DFT results

According to r²SCAN+rVV10, Cu5SeS2 (space group I4/mmm, #139) has an imaginary dielectric function ε2 (interband only) at 0.5 eV of 19, an imaginary dielectric function ε2 (interband only) at 0.75 eV of 4.7, an imaginary dielectric function ε2 (interband only) at 1 eV of 1.7, an imaginary dielectric function ε2 (interband only) at 1.25 eV of 1.1, an imaginary dielectric function ε2 (interband only) at 1.5 eV of 1.3 and an imaginary dielectric function ε2 (interband only) at 2 eV of 6.1.

At the r²SCAN level, Y5Rh6Zn (space group Immm) shows an imaginary dielectric function ε2 (interband only) at 3 eV of 10 and an imaginary dielectric function ε2 (interband only) at 5 eV of 11.

At the r²SCAN level, CuAgAuZn (space group I-4m2, #119) shows an imaginary dielectric function ε2 (interband only) at 0.5 eV of 45, an imaginary dielectric function ε2 (interband only) at 0.75 eV of 21, an imaginary dielectric function ε2 (interband only) at 1 eV of 7.3, an imaginary dielectric function ε2 (interband only) at 1.25 eV of 3.5, an imaginary dielectric function ε2 (interband only) at 1.5 eV of 2.0 and an imaginary dielectric function ε2 (interband only) at 2 eV of 0.92.

According to r²SCAN, CoNi2Cu2 (space group P-3m1, #164) has an imaginary dielectric function ε2 (interband only) at 3 eV of 12 and an imaginary dielectric function ε2 (interband only) at 5 eV of 4.3.

According to r²SCAN, Ti2NbP2 (space group P4/mbm) has an imaginary dielectric function ε2 (interband only) at 3 eV of 15 and an imaginary dielectric function ε2 (interband only) at 5 eV of 11.

According to r²SCAN, HfMo2Al2 (space group P4/mbm) has an imaginary dielectric function ε2 (interband only) at 3 eV of 21 and an imaginary dielectric function ε2 (interband only) at 5 eV of 10.

At the r²SCAN level, Sr2Ir4Ge3As (space group P-4m2, #115) shows an imaginary dielectric function ε2 (interband only) at 3 eV of 9.4 and an imaginary dielectric function ε2 (interband only) at 5 eV of 5.7.

At the r²SCAN level, Nb6GaC4 (space group Cmcm) shows an imaginary dielectric function ε2 (interband only) at 0.5 eV of 80, an imaginary dielectric function ε2 (interband only) at 0.75 eV of 57, an imaginary dielectric function ε2 (interband only) at 1 eV of 46, an imaginary dielectric function ε2 (interband only) at 1.25 eV of 35, an imaginary dielectric function ε2 (interband only) at 1.5 eV of 27 and an imaginary dielectric function ε2 (interband only) at 2 eV of 21.

At the r²SCAN level, HfPd8In2 (space group C2/m, #12) shows an imaginary dielectric function ε2 (interband only) at 0.5 eV of 91, an imaginary dielectric function ε2 (interband only) at 0.75 eV of 58, an imaginary dielectric function ε2 (interband only) at 1 eV of 35, an imaginary dielectric function ε2 (interband only) at 1.25 eV of 27, an imaginary dielectric function ε2 (interband only) at 1.5 eV of 22 and an imaginary dielectric function ε2 (interband only) at 2 eV of 20.

According to r²SCAN, MgPtAu2 (space group I-4m2, #119) has an imaginary dielectric function ε2 (interband only) at 0.5 eV of 4.4, an imaginary dielectric function ε2 (interband only) at 0.75 eV of 6.5, an imaginary dielectric function ε2 (interband only) at 1 eV of 18, an imaginary dielectric function ε2 (interband only) at 1.25 eV of 33, an imaginary dielectric function ε2 (interband only) at 1.5 eV of 26 and an imaginary dielectric function ε2 (interband only) at 2 eV of 17.

According to r²SCAN, Ta3RuB7 (space group Cmcm, #63) has an imaginary dielectric function ε2 (interband only) at 0.5 eV of 79, an imaginary dielectric function ε2 (interband only) at 0.75 eV of 64, an imaginary dielectric function ε2 (interband only) at 1 eV of 58, an imaginary dielectric function ε2 (interband only) at 1.25 eV of 50, an imaginary dielectric function ε2 (interband only) at 1.5 eV of 39 and an imaginary dielectric function ε2 (interband only) at 2 eV of 30.

At the r²SCAN level, ScCo4Zn (space group F-43m, #216) shows an imaginary dielectric function ε2 (interband only) at 3 eV of 13 and an imaginary dielectric function ε2 (interband only) at 5 eV of 9.7.